## Ca5Mo4O16(AsO4) (I41/a)
r2SCAN+U results
volume per atom: 12.8 Å3/atom

## Ti10Hg7N6 (R3m)
r²SCAN results
crystallographic density D_x: 9.74 g/cc
energy relative to the most stable decomposition products: 27 meV per atom
energy of cohesion: 4.54 eV/atom
total density of states (TDOS) at E_F: 0.48 per eV per atom

## MnAlSi (#129)
a learned potential, on slabs that it relaxed and DFT didn't results
weighted surface energy ⟨γ⟩ from the Wulff construction (slabs optimised with an ML potential, not with DFT): 2.25 J m⁻²
relative area of the predominant {hkl} family on the equilibrium crystal shape (ECS), from MLIP-optimized slabs without DFT reoptimization: 23 %
flatness of the Wulff polyhedron based on surface slabs relaxed only with a machine-learned force field: 1.11
elongation of the Wulff construction from slabs optimized with a machine learning interatomic potential but not with DFT: 1
Wulff shape sphericity (MLIP-relaxed slabs, no DFT relaxation): 0.95

## Zr4V2W3Re3 (#166)
r²SCAN results
formation energy from the elements: -0.29 eV/atom

## LiVO2 (#194)
r²SCAN results
volume per atom: 8.1 Å3/atom

## tantalum triselenide (#11), (101) facet
r2SCAN+D4 results
WF: 4.91 eV

## CeLuSb2 (#166)
r²SCAN results
remark: the magnetic order is undecided
maximum magnetic moment on an individual atom: 1.03 μ_B
saturation magnetization: 0.00 T
unsigned degree of spin polarisation at E_F: 0.00 %
energetic preference for ferromagnetism over the lowest-lying alternative ordering: -2 meV per magnetic atom

## SrThCu2Ge2N2 (#99), (111) facet
r²SCAN results
remark: on the second side of (111), nearest to N and Th
E_a(NH3* dissociation, r2SCAN): 0.79 eV
r2SCAN transition-state energy for NH3 dissociation: -0.24 eV
r2SCAN energy of NH3 fragments coadsorbed on neighboring sites: -0.51 eV

## Sc2GaTe (#63)
r²SCAN results
bulk modulus K: 67 GPa

## ZrCo2Be2 (#12), no spin
r²SCAN results
calculated band-gap energy: 0.00 eV

## thorium molybdate (#87)
r²SCAN results
net spin moment: 0.00 μB/atom

## Ba2Cu2ThSe5 (#12)
DD-r2SCANH with spin-orbit coupling results
calculated band-gap energy: 1.80 eV

## Al32AsP31 (#6)
an optimally tuned hybrid (PBE-based, with a spin-orbit correction) results
calculated band gap indirectness (E_dir − E_g) from the optimally tuned hybrid: 0.20 eV

## Rb4Hf11Te24 (P-31m)
r2SCAN+rVV10 results
formation energy from the elements: -1.00 eV/atom

## BaSrS2 (R-3m)
r2SCAN+rVV10 results
net spin moment: 0.00 μB/atom

## aluminum monophosphide (#129)
HSE06 results
calculated band-gap energy: 1.22 eV
measured: AlP (cubic, F-43m): band gap = 2.42 eV